glassy InGaZnO4, O atom (bonded to 1 In, 1 Ga and 2 Zn; 3.96 Å from the defect) at interstitial H (charge -1; as a hydroxyl; nearest metals Ga at 2.6 Å, Ga at 2.7 Å, In at 2.9 Å, Ga at 3.0 Å and Ga at 3.4 Å) | r²SCAN (remark: such values missed their lab check; a learned potential made the glass; metals trap two of the electrons, and in HSE06 such forms are almost never as stable as charge +1; includes a lasting rearrangement of the glass) | ¹⁷O C_Q: 3.79 MHz | quadrupolar asymmetry parameter ηQ: 0.89
amorphous indium-gallium oxide (1:2 In:Ga), O atom (bonded to 1 In and 2 Ga at 1.85 to 2.17 Å), defect-free quenched configuration #4 | r²SCAN (remark: such values missed their lab check; a learned potential made the glass) | ¹⁷O C_Q: 5.17 MHz | quadrupolar asymmetry parameter ηQ: 0.29
amorphous indium-zinc oxide (2:1 In:Zn), O atom (bonded to 2 In and 2 Zn; 3.97 Å from the defect) at interstitial H (charge +1; as a hydroxyl; nearest metals Zn at 2.5 Å, In at 2.6 Å, In at 2.6 Å, Zn at 2.7 Å and In at 2.8 Å) | LAK on r2SCAN geometries (remark: such values missed their lab check; a learned potential made the glass) | ¹⁷O C_Q: -2.22 MHz
amorphous indium-gallium oxide (1:5 In:Ga), O atom (bonded to 1 In and 2 Ga; 3.75 Å from the defect) at an O vacancy (charge 0; the missing O was bonded to 1 In and 2 Ga; nearest metals Ga at 1.3 Å, Ga at 1.8 Å, In at 2.4 Å, Ga at 3.3 Å and Ga at 3.6 Å) | HSE06 on r2SCAN geometries (remark: such values missed their lab check; a learned potential made the glass) | ¹⁷O C_Q: 4.58 MHz
amorphous Ga-Zn oxide (Ga:Zn = 1:5), O atom (bonded to 4 Zn; 2.67 Å from the defect) at an O vacancy (charge +2; the missing O was bonded to 4 Zn; nearest metals Zn at 2.1 Å, Zn at 2.4 Å, Zn at 2.5 Å, Zn at 2.5 Å and Zn at 3.0 Å) | r²SCAN (remark: such values missed their lab check; a learned potential made the glass) | ¹⁷O C_Q: -2.67 MHz | quadrupolar asymmetry parameter ηQ: 0.84
amorphous gallium-zinc oxide (2:1 Ga:Zn), O atom (bonded to 3 Ga; to 2 Ga and 1 Zn without the defect; 3.85 Å from the defect) at an O vacancy holding one H (charge -1; as H on metal; the missing O was bonded to 2 Ga and 1 Zn; nearest metals Ga at 1.4 Å, Zn at 1.8 Å, Ga at 2.2 Å, Ga at 3.1 Å and Ga at 3.2 Å) | HSE06 on r2SCAN geometries (remark: such values missed their lab check; a learned potential made the glass; metals trap two of the electrons; the sign means little, as η is near 1) | ¹⁷O C_Q: 4.14 MHz
a-In–Ga–Zn–O with cation ratio In:Ga:Zn = 4:1:1, O atom (bonded to 3 In and 1 Zn; 2.77 Å from the defect) at an O vacancy (charge 0; the missing O was bonded to 4 In; nearest metals In at 1.8 Å, In at 2.1 Å, In at 2.2 Å, In at 2.8 Å and In at 3.5 Å) | HSE06 on r2SCAN geometries (remark: such values missed their lab check; a learned potential made the glass; includes a lasting rearrangement of the glass) | ¹⁷O C_Q: -1.94 MHz
amorphous Ga-Zn oxide (Ga:Zn = 1:1), O atom (of a hydroxyl; neighbours Ga at 1.83 Å (which has 4 O), Ga at 1.92 Å (5 O); H at 1.013 Å; 1.01 Å from the defect) at interstitial H (charge +1; as a hydroxyl; nearest metals Zn at 2.5 Å, Ga at 2.5 Å, Ga at 2.5 Å, Ga at 2.6 Å and Zn at 2.8 Å) | LAK on r2SCAN geometries (remark: such values missed their lab check; a learned potential made the glass; includes a lasting rearrangement of the glass) | ¹⁷O C_Q: 7.13 MHz | quadrupolar asymmetry parameter ηQ: 0.44
amorphous indium-gallium oxide (3:1 In:Ga), O atom (bonded to 3 In and 1 Ga at 1.87 to 2.33 Å), defect-free quenched configuration #5 | HSE06 on r2SCAN geometries (remark: such values missed their lab check; a learned potential made the glass) | ¹⁷O C_Q: -2.64 MHz
amorphous In-Zn oxide (In:Zn = 1:5), O atom (of a hydroxyl; neighbours Zn at 2.01 Å (which has 4 O), Zn at 2.10 Å (5 O), Zn at 2.11 Å (4 O); H at 0.974 Å; 0.97 Å from the defect) at interstitial H (charge -1; as a hydroxyl; nearest metals Zn at 2.4 Å, Zn at 2.4 Å, Zn at 2.6 Å, Zn at 2.8 Å and In at 2.9 Å) | r²SCAN (remark: such values missed their lab check; a learned potential made the glass; it may ionize in a larger cell; metals trap two of the electrons, and in HSE06 such forms are almost never as stable as charge +1) | ¹⁷O C_Q: -5.99 MHz | quadrupolar asymmetry parameter ηQ: 0.44
amorphous indium-gallium oxide (2:1 In:Ga), O atom (bonded to 3 In and 1 Ga; 2.53 Å from the defect) at an O vacancy holding one H (charge -1; as H on metal; the missing O was bonded to 2 In and 1 Ga; nearest metals Ga at 1.9 Å, In at 2.1 Å, In at 2.3 Å, In at 3.2 Å and Ga at 3.3 Å) | r²SCAN (remark: such values missed their lab check; a learned potential made the glass; metals trap two of the electrons, and in HSE06 such forms are almost never as stable as charge +1) | ¹⁷O C_Q: 2.39 MHz | quadrupolar asymmetry parameter ηQ: 0.88
amorphous In-Ga-Zn oxide (In:Ga:Zn = 1:4:1), O atom (bonded to 2 Ga and 1 Zn; 3.12 Å from the defect) at interstitial H (charge -1; as a hydroxyl; nearest metals Zn at 2.3 Å, Ga at 2.3 Å, In at 2.5 Å, Ga at 2.8 Å and Ga at 3.0 Å) | LAK on r2SCAN geometries (remark: such values missed their lab check; a learned potential made the glass; metals trap two of the electrons, and in HSE06 such forms are almost never as stable as charge +1) | ¹⁷O C_Q: 5.17 MHz
a-In–Ga–Zn–O with cation ratio In:Ga:Zn = 10:1:1, O atom (bonded to 4 In; 3.78 Å from the defect) at an O vacancy holding one H (charge -1; as H on metal; the missing O was bonded to 3 In; nearest metals In at 1.8 Å, In at 2.2 Å, In at 2.2 Å, In at 2.9 Å and In at 3.6 Å) | r²SCAN (remark: such values missed their lab check; a learned potential made the glass; it may ionize in a larger cell; metals trap two of the electrons, and in HSE06 such forms are almost never as stable as charge +1) | ¹⁷O C_Q: 2.25 MHz | quadrupolar asymmetry parameter ηQ: 0.59
a-In–Ga–Zn–O with cation ratio In:Ga:Zn = 2:1:3, O atom (bonded to 1 In, 1 Ga and 1 Zn at 1.85 to 2.05 Å), defect-free quenched configuration #5 | r²SCAN (remark: such values missed their lab check; a learned potential made the glass) | ¹⁷O C_Q: 4.87 MHz | quadrupolar asymmetry parameter ηQ: 0.70
amorphous In-Ga-Zn oxide (In:Ga:Zn = 2:3:1), O atom (bonded to 2 In and 2 Ga; 2.60 Å from the defect) at an O vacancy with one H 5.5 Å away (charge +1; as H on metal; the missing O was bonded to 1 In and 2 Ga; the metals nearest to the vacant site are Ga at 1.8 Å, Ga at 2.1 Å, In at 2.3 Å, Ga at 2.8 Å and Ga at 3.3 Å) | LAK on r2SCAN geometries (remark: such values missed their lab check; a learned potential made the glass; the sign means little, as η is near 1) | ¹⁷O C_Q: 3.39 MHz
amorphous gallium-zinc oxide (5:1 Ga:Zn), O atom (bonded to 3 Ga; 3.04 Å from the defect) at an O vacancy (charge 0; the missing O was bonded to 3 Ga; nearest metals Ga at 1.4 Å, Ga at 1.6 Å, Ga at 2.6 Å, Ga at 3.3 Å and Ga at 3.3 Å) | HSE06 on r2SCAN geometries (remark: such values missed their lab check; a learned potential made the glass; includes a lasting rearrangement of the glass) | ¹⁷O C_Q: 6.06 MHz